DFT results

r2SCAN+rVV10 run on hydroxylated, reconstructed tetragonal SrTiO₃(001) with a SrO termination, twofold Sr-bridging OH and lattice OH, after adsorbing 0.8 HF per nm², surface area of 1.21 nm² per cell (remark: a rebuilt layer, which a real surface needn't reach; from a provisional projection) finished: mean ICOHP of the intact O–Sr back bonds before modification, for surface O bonded to 1 H of the added atoms = -1.11 eV, mean ICOHP of the intact O–Sr back bonds after modification, for surface O bonded to 1 added H = -0.87 eV